Calculated properties

Ni6Al3Si [P21/m] by r2SCAN meta-GGA → Re(ε) at 633 nm -3.6, imaginary part of the dielectric function at 633 nm 12
Sr5GeSi2 [I4/mcm] by r2SCAN meta-GGA → Re(ε) at 633 nm 14, imaginary part of the dielectric function at 633 nm 12
Sr2NiAs3 [Fmmm] by r2SCAN meta-GGA → Re(ε) at 633 nm 8.0, imaginary part of the dielectric function at 633 nm 12
Ti2TaPtN [P4/mmm] by r2SCAN meta-GGA → Re(ε) at 633 nm 3.4, imaginary part of the dielectric function at 633 nm 23
La3CuAl3 [C2/m] by r2SCAN meta-GGA → Re(ε) at 633 nm -2.8, imaginary part of the dielectric function at 633 nm 25
MgPd6Ga5 [Cmmm] by r2SCAN meta-GGA → Re(ε) at 633 nm -7.1, imaginary part of the dielectric function at 633 nm 4.9
CaScSn [P4/nmm] by r2SCAN meta-GGA → Re(ε) at 633 nm 5.7, imaginary part of the dielectric function at 633 nm 17
LaCrC [P4/nmm] by r²SCAN+rVV10 → Re(ε) at 633 nm 5.1, imaginary part of the dielectric function at 633 nm 17